[HISS] 2Al+1Ga-backed N dangling-bond trap near SiO2 on polar-face Al0.25Ga0.75N, 0.8 Å into the Al0.25Ga0.75N from interface 2, the N face, (000-1), of Al0.25Ga0.75N against SiO2, total charge 0, reaction: N-H + H′2 → N-H′ + HH′ (remark: one path at one site in one model; not checked against measurements): energy of the initial state relative to the neutral passivated site alone and H2 in the gas = 0.57 eV, energy of the transition state relative to the neutral passivated site alone and H2 in the gas = 2.32 eV, energy of the final state relative to the neutral passivated site alone and H2 in the gas = 0.57 eV